Simulation summary

According to r²SCAN, CsEuF3 [Pm-3m] has a net magnetization of 1.40 μB/atom.
According to r2SCAN+rVV10, monoclinic PdC$_{10}$N$_2$H$_{10}$I$_2$ [C2/m] has a closest H–C contact distance of 1.08 Å, a closest N–C contact distance of 1.34 Å, a closest N–Pd contact distance of 2.02 Å and a closest Pd–I contact distance of 2.64 Å.
According to r²SCAN, orthorhombic HfCu$_2$BaS$_4$ [I222] has a distance to the convex hull of 83 meV per atom, an atomisation energy per atom of 4.84 eV per atom, a theoretical density of 4.93 g/cm3 and an E$_{form}$ (SOC) of -1.340 eV per atom.
According to r2SCAN+rVV10, orthorhombic C$_5$H$_9$NO$_2$ [P2$_1$2$_1$2$_1$] has an electron density-of-states effective mass of 6.8 m_e, a 300 K effective density of conduction-band states N$_C$ of 4.5e+20 cm^-3, an energy separation between the two lowest conduction bands of 0.00 eV, a hole effective mass m$_p$* of 6.2 m_e, a hole DOS mass m$_{dh}$ of 5.0 m_e and an effective DOS N$_v$ (T = 300 K) of 2.8e+20 cm^-3.
At the r²SCAN level, In3Sn2 [R-3m] shows an unscreened Drude plasma frequency ħω_p of 9.56 eV, a lowest of the three principal unscreened plasma energies of 9.11 eV, a lowest bulk plasmon energy of 11.82 eV, a plasmonic FOM (−Re ε/Im ε) at 633 nm of 2.0, a solar absorptance of an opaque sample of 11 % and a visible light transmittance of a 10 nm film of 12 %.
At the r2SCAN shifted to the HSE06 gap level, orthorhombic Zn$_2$MgS$_3$ [Imm2] shows a refractive index at 589 nm for light polarized along a of 2.26, a refractive index n along [010] at λ = 589 nm of 2.25 and an index of refraction along c at a wavelength of 589 nm of 2.25.
According to r2SCAN+rVV10, triclinic C$_{26}$H$_{22}$CuN$_4$O$_{10}$ [P-1] has an electron density-of-states effective mass of 12 m_e, a 300 K effective density of conduction-band states N$_C$ of 1e+21 cm^-3, an energy separation to the next conduction band of the same spin of 0.09 eV, an absolute energy difference between the majority- and minority-spin conduction band edges of 0.00 eV, a hole effective mass m$_p$* of 32 m_e and a hole DOS mass m$_{dh}$ of 6.8 m_e.
At the r²SCAN level, monoclinic ScCoRbS$_3$ [P2$_1$/m] shows a closest Co–S contact distance of 2.25 Å, a closest Sc–S contact distance of 2.52 Å and a closest Rb–S contact distance of 3.31 Å.
According to r²SCAN, monoclinic Pd$_2$Co$_2$TiHf$_2$As$_4$ [Pm] has a density of states at the Fermi energy including spin-orbit interaction of 0.51 per eV per atom.
At the r2SCAN+U level, triclinic Np$_3$NiO$_{10}$ [P-1] shows a cell volume per atom of 14.2 Å3/atom.
At the r²SCAN level, Dy3Au3Sb4 [I-43d] shows a ΔE$_f$ of -0.94 eV per atom.
At the r²SCAN level, tetragonal Pt$_9$RhSc$_2$ [P4/mmm] shows a g(E$_F$) of 0.88 per eV per atom.